Calculated properties

At the DFT (PBE) level, RuO$_2$ (#225) shows a calculated E$_g$^dir of 1.085 eV.
At the HSE06 hybrid DFT level, Sn$_2$GeSiO$_8$ (#10) (-2% biaxial strain in the (001) plane) shows a calculated E$_g$^dir of 3.599 eV.
At the r2SCAN meta-GGA level, GeSi$_2$O$_6$ (#5) (+0.5% biaxial strain in the (001) plane) shows a calculated E$_g$^dir of 5.658 eV.
At the PBE+U level, Cd$_3$ZnSe$_2$Te$_2$ (#156) (-4.5% uniaxial strain along [0001], other dimensions held) shows a calculated E$_g$^dir of 0.249 eV.
According to r2SCAN meta-GGA, an atomically thin sheet of ZnO has a calculated E$_g$^dir of 3.556 eV.
At the DFT (PBEsol) level, Sc$_2$GaAlO$_6$ (#187) (-3% biaxial strain in the (0001) plane, other dimensions held) shows a calculated E$_g$^dir of 3.829 eV.
At the HSEsol level, Al$_5$As$_4$Sb (#119) shows a calculated E$_g$^dir of 1.837 eV.
According to BLYP, HfGeO$_4$ (#65) (+5.4% shear strain between [001] and [100]) has a calculated E$_g$^dir of 1.323 eV.
According to DFT (PBEsol), Mg2ZnO3 (P-3m1) (+3% uniaxial strain along [0001]) has a calculated E$_g$^dir of 2.700 eV.
At the PBE0@PBE level, InGaSSe (#6) shows a calculated E$_g$^dir of 2.098 eV.
According to RPBE, RbAsF$_6$ (#148) has a calculated E$_g$^dir of 5.191 eV.
At the revPBE level, MgCd$_2$S$_2$Se (#156) shows a calculated E$_g$^dir of 1.273 eV.